Simulation summary

CdPbSnSe2Te in Imm2 / LDA (remark: doubtful: it includes the strain energy of another functional's geometry) / energy of mixing from Pb2SnSe2Te and Cd2SnSe2Te in the Immm structure 14.36 meV/atom